compound; case; functional; remark; change in work function on coating [eV]
bare Cu(100); ordered monolayer of the carboxylic acid C5H10O2 (R-COOH → RCOO* + ½ H2, R = butyl), 3.94 molecules per nm², 1 per cell; r2SCAN+rVV10 on rev-vdW-DF2 geometries; "this kind of calculation missed its lab check; such changes were mostly too negative"; -0.88